Simulation summary

## Pt4Al7Sn (P-43m)
TPSS results
remark: doubtful: it includes the strain energy of another functional's geometry
ΔH_mix relative to PtSn2 (Fm-3m) and PtAl2 (Fm-3m): 15.69 meV per atom